Computed values

| Crystal | Symmetry | Theory | ε′(633 nm) | Dielectric loss factor ε″ at 633 nm wavelength |
|---|---|---|---|---|
| Ga3Zn4Pt4 | Immm | r2SCAN meta-GGA | -5.1 | 11 |